Computed values

[r2SCAN] Hf2 Mg1 N6 Sc2 Ti1 (C2/m, no. 12): bulk modulus = 232 GPa